First-principles data

- NiCu3Al2 (P3m1): PBEsol+DMFT largest lasting magnetic moment of any d shell in the paramagnetic regime 0.294 Bohr magnetons, max. instantaneous d moment 1.012 Bohr magnetons
- cubic Ti2Ni (Fd-3m, No. 227), Mo atom occupying a Ti lattice site (6-fold site), sublattice concentration 1/16: SOGGA11 substitutional energy 0.64 eV
- monoclinic CdZn5S6 (Cm, No. 8), neutral S vacancy defect (site 4 of 6), vs. pure elements, 48 atoms/cell: HSE06 defect formation enthalpy ΔH_f 3.80 eV
- Ga5Al3P5As3 (Pm), neutral Ga-on-As antisite (site 1 of 3), 32-atom cell: r2SCAN (remark: doubtful: the moment doesn't fit the electron count, so bands are partly filled on this k-mesh) total spin magnetic moment of the cell 0.511 Bohr magnetons, maximum atom-resolved spin moment 0.068 Bohr magnetons
- NbSn2S6, Al atom occupying a Sn lattice site in a sheet, sublattice concentration 1/8: HSE06 E_vac − E_F 6.10 eV
- Hf3ZrS6Se2 (Pm), neutral Hf vacancy (site 3 of 3), 24-atom cell: HSEsol calculated maximum bandgap in the neighbourhood of the Fermi energy 1.558 eV, calculated occupied-unoccupied gap 1.558 eV
- tetragonal FePtCu2 (P4mm, No. 99), (1 1 0) surface plane, thickness t = 5.7 Å: MACE-MPA-0 (machine-learned potential) surface formation energy 1.65 J/m^2
- monoclinic Ga2Al5N7 (C2/m, No. 12), O atom occupying a N lattice site (next to 4 Al and 2 Ga), sublattice concentration 1/21: PBEsol (remark: doubtful: the cell isn't fully relaxed) calculated maximum bandgap in the neighbourhood of the Fermi energy 2.784 eV, calculated occupied-unoccupied gap 0.000 eV
- YCoSb2 (P4/nmm), neutral Y vacancy, 32-atom cell, from the pure elements: r2SCAN (remark: doubtful) defect formation enthalpy ΔH_f 3.80 eV
- triclinic Fe3Al2Si3 (P-1, No. 2), Pd atom occupying an Al lattice site (13-fold site), sublattice concentration 1/8: HSE06 (remark: doubtful: it includes the strain energy of another functional's geometry) substitutional energy 1.58 eV
- orthorhombic LaO3 (Cmcm, No. 63), (1 0 0) surface plane, thickness t = 10.1 Å: PBEsol N(E) within ~0.2 eV of E_F 0.207 states/eV per atom
- trigonal ordered Cs0.5Na2Li0.5Bi (P3m1, No. 156): TASK calculated E_g 1.20 eV
- hexagonal Nb (P6_3/mmc, No. 194), substitutional vanadium (16-fold site), sublattice concentration 1/36: optB88-vdW N(E) within ~0.4 eV of E_F 0.912 states/eV per atom
- trigonal Mg2PbS3 (P-3m1, No. 164), (11-20) surface plane, thickness t = 9.5 Å: PBEsol electron affinity χ 3.71 eV
- hexagonal Y2Rh3Si (P6_3/mmc, No. 194): PBEsol stiffness matrix element C33 270.9 GPa, stiffness matrix element C44 43.69 GPa, isotropic Poisson ratio (VRH) 0.309, isotropic aggregate V_P 5.423 km s⁻¹, polycrystalline shear wave velocity 2.853 km s⁻¹, θ_D from the mean sound velocity 370.7 K
- trigonal RaGaAs (P3m1, No. 156), (11-20) surface plane, thickness t = 6.5 Å: PBEsol surface formation energy 0.46 J/m^2